Calculated properties

rev-vdW-DF2 predicts that SiHCl3 adsorbed on Si-terminated NiSi2(111) precovered with 5.2 CH2CHCH2 per nm² (1.15 nm² cell) (remark: the surface itself rearranges; the layer has a lower arrangement that the search missed; the search may have missed a lower arrangement of the layer) has a longest Cl-Si bond length within the adsorbate of 2.05 Å and a Si-H bond length within the adsorbate of 1.48 Å.